Calculated properties

Within r2SCAN+rVV10, initially bare monoclinic HfO2(-111), after adsorbing 0.8 HF per nm² (1.31 nm² cell) (remark: a rebuilt layer, which a real surface needn't reach; from a provisional projection) is found to have a mean ICOHP for F-Hf pairs where the added F binds to 2 Hf of -3.81 eV and a ⟨ICOBI⟩(F–Hf), added F, CN_Hf = 2 of 0.39.